formula & system & method & remark & result \\
\hline
a-Si₃N₄ with 4.3 NH₂/nm² and 4.3 NH/nm² & reaction [C2H3O2]* + Ru(EtCp)(NC4H4) → EtCp* + [C2H3O2]Ru(NC4H4) (Ru(EtCp)(NC4H4) = (ethylcyclopentadienyl)(pyrrolyl)ruthenium) at a full inhibitor layer of acetic acid (bound by AcOH + NH2* → C2H3O2* + NH3; 4.3 per nm²), less one molecule per cell,, 1.16 nm² supercell, gas pressure 10 Pa & transition-state theory on HSE06-D3(BJ)//r2SCAN+rVV10 & not checked against measurements; from a constrained structure, not a true saddle; its edge-sharing tetrahedra may be unusually reactive; one patch of a glass that a learned potential made; the slab has a lower form; with estimated vibrations & log10 of the rate constant of the reaction from the adsorbed state in s⁻¹ (250 °C) -39.0 \\
amorphous Al2O3 with 7.2 OH per nm² & reaction O-H* + MoCp2H2 → O-MoH2(C5H5)* + CpH (MoCp2H2 = bis(cyclopentadienyl)dihydridomolybdenum) at a full inhibitor layer of aniline (bound by aniline + OH* → C6H6N* + H2O; 4.5 per nm²), less one molecule per cell,, 1.11 nm² cell, gas at 10 Pa & transition-state theory on optB88-vdW//r2SCAN+rVV10 & not checked against measurements; from a constrained structure, not a true saddle; one patch of a glass that a learned potential made; the slab has a lower form; with estimated vibrations & log10 of the rate constant of the reaction from the adsorbed state in s⁻¹ (250 °C) -45.0 \\
amorphous SiO₂ with 4.1 OH/nm² & reaction [C5H9O2]* + Hf(NMe2)4 → NMe2* + [C5H9O2]Hf(NMe2)3 (Hf(NMe2)4 = tetrakis(dimethylamido)hafnium) at a full inhibitor layer of pivalic acid (bound by tBuCOOH + OH* → C5H9O2* + H2O; 2.8 per nm²), 1.45 nm² supercell, gas pressure 10 Pa & transition-state theory on optB88-vdW//r2SCAN+rVV10 & not checked against measurements; an unconfirmed saddle; one patch of a glass that a learned potential made; the slab has a lower form; with estimated vibrations & log10 of the rate constant of the reaction from the adsorbed state in s⁻¹ (250 °C) -9.8 \\
amorphous HfO₂ with 6.7 OH/nm² & reaction Hf(NMe2)4 → HfC8H24N4(H)* (in which the surface's O-H bond parts, with what it took from the surface in brackets; Hf(NMe2)4 = tetrakis(dimethylamido)hafnium) at a full inhibitor layer of bis(dimethylamino)dimethylsilane (bound by SiMe2(NMe2)2 + H* → SiC4H12N* + C2H7N; 1.7 per nm²), less one molecule per cell,, 1.19 nm² supercell, gas pressure 10 Pa & transition-state theory on optB88-vdW//r2SCAN+rVV10 & not checked against measurements; one patch of a glass that a learned potential made; other bonds change too; with estimated vibrations & log10 of the rate constant of the reaction from the adsorbed state in s⁻¹ (250 °C) 8.7 \\
clean copper (111) surface & reaction RuO4 → RuO3* + O* at a full inhibitor layer of benzotriazole (bound by benzotriazole → C6H4N3* + ½ H2; 4.7 per nm²), 1.48 nm² supercell, gas pressure 10 Pa & transition-state theory on rev-vdW-DF2//r2SCAN+rVV10 & not checked against measurements; from a constrained structure, not a true saddle; the adsorbed precursor is ionized, so this holds only at about one per cell; the inhibitors move aside, over an unknown barrier; the rate leaves out the wait in a deeper state, so may be far too fast; the top may be a constrained point on the way into the layer; with estimated vibrations & log10 of the rate constant of the reaction from the adsorbed state in s⁻¹ (250 °C) -4.3 \\
clean ruthenium (0001) surface & reaction Hf(NMe2)4 → Hf(NMe2)3* + NMe2* (Hf(NMe2)4 = tetrakis(dimethylamido)hafnium) at a full inhibitor layer of CF3COOH (bound by CF3COOH → C2O2F3* + ½ H2; 6.3 per nm²), 1.57 nm² supercell, gas pressure 10 Pa & transition-state theory on optB88-vdW//r2SCAN+rVV10 & not checked against measurements; from a constrained structure, not a true saddle; its electronic state is in doubt; the adsorbed precursor is ionized, so this holds only at about one per cell; the inhibitors move aside, over an unknown barrier; with estimated vibrations & log10 of the rate constant of the reaction from the adsorbed state in s⁻¹ (250 °C) -51.7 \\
Si(100)-(2×1), with one NH2 and one H on each dimer, and every NH2 on the same side of the row & reaction BuSH → SBu* + H* (by S-H scission, opening one of the surface's Si-Si bonds; BuSH = butanethiol), 1.18 nm² cell, gas at 10 Pa & transition-state theory on ωB97M-V//r2SCAN+rVV10 & r2SCAN+rVV10 missed its lab check on sticking probabilities; with estimated vibrations & log10 of the rate constant of the reaction from the adsorbed state in s⁻¹ (250 °C) -7.4 \\
amorphous WO₃ with an OH density of 4.1 nm⁻², as a model of native W oxide & reaction O-H* + MoO2Br2 → O-MoOBr2(OH)*, 1.46 nm² supercell, gas pressure 10 Pa & transition-state theory on rev-vdW-DF2//r2SCAN+rVV10 & this method missed its lab check on sticking probabilities; a lower path may exist; one patch of a glass that a learned potential made; with estimated vibrations & log10 of the rate constant of the reaction from the adsorbed state in s⁻¹ (250 °C) 7.9 \\
clean (100) surface of TiN & reaction [C2H3O2]* + MoF6 → F* + [C2H3O2]MoF5* at a full inhibitor layer of acetic acid (bound by AcOH → C2H3O2* + ½ H2; 5.6 per nm²), 1.78 nm² supercell, gas pressure 10 Pa & transition-state theory on rev-vdW-DF2//r2SCAN+rVV10 & not checked against measurements; each molecule is taken to wait as the bound ion; from a constrained structure, not a true saddle; its electronic state is in doubt; the adsorbed precursor is ionized, so this holds only at about one per cell; with estimated vibrations & log10 of the rate constant of the reaction from the adsorbed state in s⁻¹ (400 °C) 4.2 \\
amorphous Ta₂O₅ with 4.7 OH/nm² & reaction MoCl5 → MoCl4* + Cl* at a full inhibitor layer of ethanol (bound by EtOH + OH* → C2H5O* + H2O; 4.7 per nm²), less one molecule per cell,, 1.27 nm² supercell, gas pressure 10 Pa & transition-state theory on rev-vdW-DF2//r2SCAN+rVV10 & not checked against measurements; from a constrained structure, not a true saddle; one patch of a glass that a learned potential made; the slab has a lower form; with estimated vibrations & log10 of the rate constant of the reaction from the adsorbed state in s⁻¹ (400 °C) 4.1 \\
bare Mo(110) & reaction SiH2(NEt2)2 → C8H21N2Si* + H* (by C-H scission; SiH2(NEt2)2 = bis(diethylamino)silane) at a full inhibitor layer of aniline (bound by aniline → C6H6N* + ½ H2; 2.6 per nm²), 1.54 nm² cell, gas at 10 Pa & transition-state theory on optB88-vdW//r2SCAN+rVV10 & not checked against measurements; with estimated vibrations & log10 of the rate constant of the reaction from the adsorbed state in s⁻¹ (250 °C) -13.9 \\
hydroxylated m-ZrO₂(1̄11) with 4.5 × 10¹⁴ bridging OH/cm² & reaction O-H* + MoO2Cl2 → O-MoOCl2(OH)*, 1.33 nm² supercell, gas pressure 10 Pa & transition-state theory on rev-vdW-DF2//r2SCAN+rVV10 & this method missed its lab check on sticking probabilities; includes a rearrangement of the surface; with estimated vibrations & log10 of the rate constant of the reaction from the adsorbed state in s⁻¹ (250 °C) 2.2 \\
amorphous MoO₃ with 4.1 × 10¹⁴ OH/cm² (model of Mo native oxide) & reaction O-H* + HfCp(OMe)3 → O-Hf(OMe)3* + CpH (HfCp(OMe)3 = (cyclopentadienyl)trimethoxohafnium), 1.46 nm² supercell, gas pressure 10 Pa & transition-state theory on rev-vdW-DF2//r2SCAN+rVV10 & this method missed its lab check on sticking probabilities; includes a rearrangement of the surface; one patch of a glass that a learned potential made; with estimated vibrations & log10 of the rate constant of the reaction from the adsorbed state in s⁻¹ (250 °C) 5.7 \\
clean platinum (111) surface & reaction RuCpEt(CO)2 → Ru(C5H5)(CO)2* + Et* (RuCpEt(CO)2 = dicarbonyl(cyclopentadienyl)(ethyl)ruthenium), 1.07 nm² supercell, gas pressure 10 Pa & transition-state theory on rev-vdW-DF2//r2SCAN+rVV10 & this method missed its lab check on sticking probabilities; a lower path may exist; its electronic state is in doubt; with estimated vibrations & log10 of the rate constant of the reaction from the adsorbed state in s⁻¹ (250 °C) 4.0 \\
amorphous InGaZnO₄ with 6.9 OH/nm² & reaction O-H* + Hf(NMe2)4 → O-Hf(NMe2)3* + HNMe2 (Hf(NMe2)4 = tetrakis(dimethylamido)hafnium) at a full inhibitor layer of aniline (bound by aniline + OH* → C6H6N* + H2O; 4.3 per nm²), 1.16 nm² supercell, gas pressure 10 Pa & transition-state theory on optB88-vdW//r2SCAN+rVV10 & not checked against measurements; a higher saddle may lie on the way; may be too low, as electrons probably enter the slab's coarsely sampled conduction band; one patch of a glass that a learned potential made; the slab has a lower form; with estimated vibrations & log10 of the rate constant of the reaction from the adsorbed state in s⁻¹ (250 °C) -25.4 \\
clean tungsten (110) surface & reaction Mo(CO)6 → Mo(CO)5* + CO* at a full inhibitor layer of benzenethiol (bound by PhSH → C6H5* + S* + ½ H2; 2.0 per nm²), 1.48 nm² supercell, gas pressure 10 Pa & transition-state theory on rev-vdW-DF2//r2SCAN+rVV10 & not checked against measurements; with estimated vibrations & log10 of the rate constant of the reaction from the adsorbed state in s⁻¹ (250 °C) 1.5 \\
amorphous TiO₂ with 4.1 OH/nm² & reaction O-H* + HfCp(OMe)3 → O-Hf(OMe)3* + CpH (HfCp(OMe)3 = (cyclopentadienyl)trimethoxohafnium), 1.46 nm² supercell, gas pressure 10 Pa & transition-state theory on optB88-vdW//r2SCAN+rVV10 & r2SCAN+rVV10 missed its lab check on sticking probabilities; a higher saddle may lie on the way; one patch of a glass that a learned potential made; with estimated vibrations & log10 of the rate constant of the reaction from the adsorbed state in s⁻¹ (250 °C) 5.6 \\
clean cobalt (0001) surface & reaction CoCp2 → Co(C5H5)* + C5H5* (CoCp2 = bis(cyclopentadienyl)cobalt) at a full inhibitor layer of acetylacetone (enol) (bound by Hacac → C5H7O2* + ½ H2; 2.7 per nm²), 1.47 nm² supercell, gas pressure 10 Pa & transition-state theory on rev-vdW-DF2//r2SCAN+rVV10 & not checked against measurements; a structure isn't fully relaxed; a surface atom is drawn up, over an unknown barrier; from a constrained structure, not a true saddle; the inhibitors move aside, over an unknown barrier; with estimated vibrations & log10 of the rate constant of the reaction from the adsorbed state in s⁻¹ (250 °C) -37.0 \\
AlN(0001) surface terminated by NH₂ on three quarters of the top Al and by NH₃ on the remaining quarter & reaction N-H* + Ru(PhEt)(Et-chd) → N-Ru(Et-chd)(PhEt·H)* (Ru(PhEt)(Et-chd) = (1-ethyl-1,4-cyclohexadiene)(ethylbenzene)ruthenium), 1.00 nm² supercell, gas pressure 10 Pa & transition-state theory on rev-vdW-DF2//r2SCAN+rVV10 & this method missed its lab check on sticking probabilities; a lower path may exist; crowded by its periodic images; the polar slab has an unscreened field; with estimated vibrations & log10 of the rate constant of the reaction from the adsorbed state in s⁻¹ (250 °C) -19.3 \\